DFT (r2SCAN) predicts that CaZrPd4P4 (C2/m) (+0.5% biaxial strain in the (100) plane) has a first-shell Ca bond distance (max.) of 3.209 Å and an ε_⊥ (normal to the (100) plane) of -0.572 %.
DFT (PBE) predicts that cotunnite-type CaH2 (#62) (ε_biax = -1.6% in the (010) plane) has a first-shell Ca bond distance (max.) of 2.610 Å and an ε_⊥ (normal to the (010) plane) of 0.905 %.
DFT (PBEsol) predicts that orthorhombic Ca2Si has a first-shell Ca bond distance (max.) of 3.208 Å.
DFT (PBE) gives CaF2 (#26) a first-shell Ca bond distance (max.) of 2.438 Å.
DFT (PBE) predicts that Ga3Ag3Ca2 (#6) (ε_biax = -1.5% in the (010) plane) has a first-shell Ca bond distance (max.) of 3.904 Å and an ε_⊥ (normal to the (010) plane) of 1.170 %.
DFT (r2SCAN) predicts that Ca3GeS (#74) (-1.5% uniaxial strain parallel to [010]) has a first-shell Ca bond distance (max.) of 2.917 Å and an average strain perpendicular to the loading direction of 0.309 %.